DFT results

Compound  Space group  Method  Surface energy per unit area [J m-2]
AlMo3Nb3Sn(10-10) slab  R3  DFT (r2SCAN)  2.47
GePd7(331) slab  Fm-3m  RPBE  1.14
Ga8IrLu2(001) slab  P4/mmm  DFT (r2SCAN)  1.15
MgO2Zn(10-10) slab  P3m1  DFT (r2SCAN)  1.31